Simulation summary

Si: the Si(001) surface with 2 B and 4 H added, structure 707014
functional: PBEsol
energy referenced to the starting point: -1.64 eV